LAK + defect scattering theory gives the rearranged defect that replaces one Al with Cl in AuAl (P21/m) (cell with β = 92°) (remark: not checked against measurements; less reliable, as a host atom has left its site) an average residual resistivity per at.% over crystal directions, dilute limit of 29.3 μΩ cm per at.%.
HSE06 ΔSCF on r2SCAN+rVV10 geometries gives a Zr atom (bonded to 4 Cl, and to 3 O of the surface) of intact adsorbed ZrCl4 on AlN(0001) with 75% OH and 25% H2O on the top-layer Al sites (areal coverage of 1.00 per square nanometer) (remark: its lab check passed, but had no case like this; the slab has an unscreened polarization field; the surface is metastable, as it has a lower form; partly dissociated, with a bond stretched by over 18%; the slab's own field lowers the top's lines by roughly 0.55 eV against the substrate's; its calibration, in a metal, may not carry over; a bond of the surface opens; less sure for a transition metal in a compound) a Zr 3d5/2 core-level binding energy (CLBE, from the surface's pre-adsorption vacuum level, aligned to one measured peak) of 187.18 eV.
r2SCAN+rVV10//rev-vdW-DF2 gives the reaction of adsorbed MoI4 with adsorbed H to give adsorbed MoI3 and HI on the Si-terminated hexagonal MoSi2(10-11) surface (remark: this method puts whole depositions too far uphill; the surface itself rearranges) a reaction energy E_rxn, non-interacting separate adsorbates of 1.27 eV.
HSE predicts that the F_O-H_i associate in corundum (Al2O3) (N↑ − N↓ equivalent to 1 μB at q = -1 and 0 μB at q = -2, higher-lying local minimum at q = -1) (remark: one charge is never the lowest (negative U); it has rearranged away from the named sites; such values missed their lab check) has a PL band width W(0 K) for hole capture by the -2 state of 0.77 eV.
ωB97M-V//r2SCAN+rVV10 predicts that the reaction Sn* + 2 Zn(CH3)2(g) → [2 Zn in Sn's place]* + Sn(CH3)4(g) at a top Sn atom (originally bonded to 5 O) on (110) face of rutile SnO2 without adsorbates (lateral cell area of 1.29 nm²) (remark: not checked against measurements; sensitive to the slab's thickness) has an energy change of the conversion reaction of -1.97 eV.
r2SCAN+rVV10 gives the reaction Si-C + CH3OH → Si-OCH3 + H-C of one molecule with one Si-C bond in amorphous SiBCN network in which 8% of the atoms are hydrogen (simulation cell Si28B24N54C8H10) (single bond of length 1.82 Å chosen for a low saddle-point energy, nearest neighbours 3 N and 1 C for the attacked Si, 1 B and 2 Si for the leaving C, angles to the bond at the latter 106° and 133°) (remark: the glass is a bond-switching model; other bonds change too; this glass's gap and easiest reactions may be those of defects; counted from a lower form of the glass) a ZPE correction to the energy of the reactant complex (relative to the isolated molecule and pristine glass) of 0.05 eV.
r2SCAN+rVV10 with HSE06 band edges gives Ca_Zn in ordered Mg0.5Zn0.5Se (P-4m2, no. 115) (ordered alloy, under the most favorable growth conditions for the defect, Δμ_Ca = -4.58 eV and Δμ_Zn = -1.59 eV relative to the elemental phases) (remark: not converged with the cell's size; not checked against measurements) a defect formation energy ΔH_D,q (q = +2, E_F = E_V) of 1.50 eV, a defect formation energy ΔH_D,q (q = 0, E_F = E_V) of 1.01 eV and a defect formation energy at mid-gap of 1.01 eV.
r2SCAN+rVV10 predicts that the band of the antisymmetric Ga-C stretch of CH3 bonded to Ga (one mode per cell) at the reacting site after the step GaMe3 → GaMe2* + Me* on pristine Ru(0001) slab (lateral cell size 1.0 nm²) (remark: such values missed their lab check in r2SCAN+rVV10; the product may have lower forms) has a harmonic wavenumber of 534 cm^-1 and an ω_harm (D in place of H) of 498 cm^-1.
HSE predicts that a vanadium-on-Si substitution in sinoite (Si2N2O) (charge -1, spin 1, about C1 symmetry, nucleus: Si with 1 O at 1.64 Å and 3 N at 1.67 to 1.74 Å, 3.2 Å from the atom with the most spin) has a site spin magnetisation (Voronoi-cell integration) of 0.008 electrons, an integrated s spin density inside the atomic PAW sphere of 0.002 electrons, a p contribution to the site's PAW-sphere spin magnetisation of 0.004 electrons and an atomic d spin population ρ_d (PAW sphere) of 0.002 electrons.
r2SCAN+rVV10 gives the etch step (*Si)(*SiH)2Si(NH2) + HF(g) → (*Si)(*SiH)SiF(NH2) + *SiH2 (HF breaking the Si-Si chain bond) on Si(110) with a monolayer of H (one on each outermost Si atom) (periodic slab with a lateral area of 1.25 nm²) a zero-point contribution to the activation barrier measured from the adsorbed reactant of -0.14 eV, a ZPE correction to the transition-state energy relative to the separated reactants of -0.04 eV, a ΔZPE_ads (before reaction) of 0.1 eV and a zero-point energy difference, product minus isolated reactants of 0.06 eV.
r²SCAN gives a Zn atom (bonded to 5 O; 3.85 Å from the defect) at interstitial H (charge -1; as a hydroxyl; nearest metals Zn at 2.6 Å, In at 2.7 Å, Ga at 2.8 Å, In at 2.9 Å and In at 2.9 Å) in amorphous 5:1:6 indium-gallium-zinc oxide (remark: not checked against measurements; a learned potential made the glass; it may ionize in a larger cell; metals trap two of the electrons, and in HSE06 such forms are almost never as stable as charge +1; without the cell's charged background, about 0.2 eV higher per unit of positive charge; with the core hole its sign may differ) a Zn 1s binding energy shift in the initial-state approximation, relative to the Zn mean in the pristine film of -0.34 eV and a Zn 1s binding energy shift without final-state effects, relative to the same atom in the absence of the defect of -0.13 eV.
RPBE on r2SCAN+rVV10 geometries gives the short-circuited CoSi2/o-Hf0.5Zr0.5O2/CoSi2 heterostructure (polar Pca2_1 phase, Si-terminated electrodes, all layers (001)-oriented) (t = 12 cation layers, ordered alloy, fluorite CoSi2 strain-matched to the film, abrupt monodomain model, P = 0 for cubic fluorite) (remark: not checked against measurements; the electrode is strained by up to 5.1%) an electric field in the film perpendicular to the interfaces (positive in the polarisation direction) of 0.1 MV/cm.
TASK gives an N vacancy with added Cl near the interface of Si3N4 on the polar faces of Al0.25Ga0.75N (1.2 Å into the amorphous Si3N4 from interface 1, the metal face, (0001), of Al0.25Ga0.75N against Si3N4) (remark: one site in one model; shallow levels aren't counted; includes a wider rearrangement of the stack) a thermodynamically stable charge state for E_F at the Al0.25Ga0.75N valence band maximum of 2 e and a q(E_F = E_CBM), Al0.25Ga0.75N of 0.00 e.
HSE gives the Mg_Ga-O_P associate in zincblende GaP (F-43m, no. 216) (charge -1, spin 1/2, about Cs symmetry, nucleus: Ga with 3 P at 2.36 to 2.38 Å, with the most spin) (remark: the isotropic part lacks core polarization) a gallium-69 contact hyperfine constant of 1936 MHz and a ⁶⁹Ga anisotropic hyperfine parameter b (A∥ = a + 2b) of 86.4 MHz.
HSE06-D3(BJ)//r2SCAN+rVV10 predicts that the reaction ZrBr2* + F* + SiBr4(g) → ZrBr3* + SiFBr3(g) at a top Zr atom (originally bonded to 6 F; already out on the surface, 6.4 Å from its lattice site) on fluorinated m-ZrO2(-111) with 18.0 F/nm² (1.33 nm² supercell with the surface rebuilt) (remark: not checked against measurements; the surface has many rebuilt forms, and lower ones may exist; the surface is metastable, as it has a lower form) has a ΔE_rxn for the ligand-uptake step of -0.30 eV.
r²SCAN gives the substitutional Co-F pair (both on Cu sites) in Cu (Fm-3m, no. 225) (supercell of 108 sites, pair 4.05 Å apart on sites 3.57 Å apart, no host atom adjacent to both) an excess relaxation volume of the pair over the two separated defects combined of 0.3 Å³, a greatest distance moved by a host atom of 0.07 Å, a QTAIM atomic charge q(Co) of 0.18 e, a minimum Co-Cu distance of 2.52 Å, a displacement of Co from the ideal lattice site of 0.00 Å and a QTAIM atomic charge q(F) of -0.75 e.